amorphous In2O3-Ga2O3-Al2O3 (32 mol% Ga2O3 and 17 mol% Al2O3, balance In2O3) by r²SCAN+rVV10 (remark: a learned potential made the glass) => harmonic specific heat at 100 K 0.181 kJ/(kg K), harmonic specific heat at 150 K 0.269 kJ/(kg K), harmonic specific heat at 200 K 0.338 kJ/(kg K), harmonic specific heat at 250 K 0.390 kJ/(kg K), harmonic specific heat at room temperature 0.429 kJ/(kg K), harmonic specific heat at 400 K 0.479 kJ/(kg K)
amorphous ZnO-In2O3 (26.6 mol% In2O3, balance ZnO) by r²SCAN with HSE06's shift (remark: a learned potential made the glass) => n(633 nm) 2.174
amorphous Ge36Ga13Te40.8Se10.2 by r²SCAN+D3 (remark: a learned potential made the glass) => per-atom formation energy -0.078 eV atom⁻¹
amorphous Te63Sb37 by r²SCAN+rVV10 (remark: a learned potential made the glass; this method failed its lab check; its conductivities tend to be low) => κAF at 100 K 0.159 W/mK, κAF at 150 K 0.166 W/mK, κAF at 200 K 0.169 W/mK, κAF at 250 K 0.170 W/mK, κAF at 400 K 0.171 W/mK, κAF at 500 K 0.172 W/mK
amorphous Ga2O3-Al2O3-SnO2 (molar ratio 61.3:27.4:11.3) by r²SCAN+rVV10 (remark: a learned potential made the glass) => harmonic specific heat at 500 K 0.647 kJ/(kg K), harmonic specific heat at 600 K 0.674 kJ/(kg K)
amorphous S37Ge34Te29 by r2SCAN (remark: a learned potential made the glass) => static relative permittivity εr 12.069
amorphous Si53Al47 oxynitride with 41% N by r2SCAN (remark: a learned potential made the glass) => static relative permittivity εr 7.182
amorphous N40O20Si40, gold at an interstitial site, mean of the individual site values by HSE06 (remark: this method missed its lab check in oxides; a learned potential made the glass) => vertical CTL (+1 → 0) vs. VBM 3.94 eV, vertical CTL (+1 → 0) depth from the CBM 0.75 eV, vertical CTL (0 → +1) vs. VBM 1.07 eV, vertical CTL (0 → +1) depth from the CBM 3.62 eV, vertical CTL (0 → -1) vs. VBM 3.64 eV, vertical CTL (0 → -1) depth from the CBM 1.05 eV